HSE06 run on Na2CaHfTe4 [P2/m], under 4 GPa finished: lattice constant a = 7.387 Å, lattice constant b = 4.185 Å, lattice constant c = 7.514 Å, density = 5.828 g/cm³, mean distance to the nearest neighbour = 2.947 Å, shortest distance from Hf to its first shell of neighbours = 2.858 Å
r2SCAN run on Au3Ag [P-6m2] finished: lattice constant a = 2.884 Å, lattice constant c = 9.700 Å, density = 16.61 g/cm³, mean distance to the nearest neighbour = 2.884 Å
HSE06 run on NaBaHgAs [F-43m] finished: lattice constant a = 7.775 Å, density = 6.160 g/cm³, mean distance to the nearest neighbour = 3.367 Å
HSE06 run on LiCuGa2Se4 [I-42m] finished: lattice constant a = 5.545 Å, lattice constant c = 11.72 Å, density = 4.846 g/cm³, mean distance to the nearest neighbour = 2.441 Å, mean distance from Se to its 4 nearest neighbours = 2.448 Å
r2SCAN run on Si3Ge2Sn [Imm2] finished: lattice constant a = 4.025 Å, lattice constant b = 4.028 Å, lattice constant c = 17.18 Å, density = 4.152 g/cm³, mean distance to the nearest neighbour = 2.436 Å
r2SCAN run on Li2MgGeTe4 [I-4] finished: lattice constant a = 6.462 Å, lattice constant c = 12.07 Å, density = 4.093 g/cm³, mean distance to the nearest neighbour = 2.670 Å, shortest distance from Te to its first shell of neighbours = 2.600 Å, longest distance from Te to its first shell of neighbours = 2.848 Å
r2SCAN run on MgZn3O4 [P-43m], under 6 GPa finished: lattice constant a = 4.501 Å, density = 5.178 g/cm³, mean distance to the nearest neighbour = 1.941 Å, shortest distance from O to its first shell of neighbours = 1.933 Å, longest distance from O to its first shell of neighbours = 1.955 Å, change in volume = -3.719 %
r2SCAN run on wurtzite ZnSe [P63mc] finished: lattice constant a = 3.998 Å, lattice constant c = 6.573 Å, density = 5.270 g/cm³, mean distance to the nearest neighbour = 2.452 Å, shortest distance from Se to its first shell of neighbours = 2.452 Å, longest distance from Se to its first shell of neighbours = 2.457 Å [measured: a = 3.98, c = 6.53 Å (wurtzite), density 5.26 g/cm³ (wurtzite, 300 K)]
r2SCAN run on Ba4GeP [P4/mmm] finished: lattice constant a = 5.558 Å, lattice constant c = 7.838 Å, density = 4.479 g/cm³, mean distance to the nearest neighbour = 3.381 Å, shortest distance from P to its first shell of neighbours = 3.371 Å, longest distance from P to its first shell of neighbours = 3.371 Å
r2SCAN run on pyrite-type PbO2 [Pa-3] finished: lattice constant a = 5.367 Å, density = 10.28 g/cm³, mean distance to the nearest neighbour = 2.191 Å [measured: PbO2 (tetragonal, P42/mnm): density 9.37 g/cm³]
r2SCAN run on SrMg2PtPb [Fmm2] finished: lattice constant a = 6.368 Å, lattice constant b = 6.365 Å, lattice constant c = 12.45 Å, density = 7.087 g/cm³, mean distance to the nearest neighbour = 2.861 Å, mean distance from Pb to its 5 nearest neighbours = 2.957 Å
r2SCAN run on CaCdSi [Cmcm] finished: lattice constant a = 4.484 Å, lattice constant b = 7.759 Å, density = 4.252 g/cm³, mean distance to the nearest neighbour = 2.820 Å, mean distance from Ca to its 12 nearest neighbours = 3.287 Å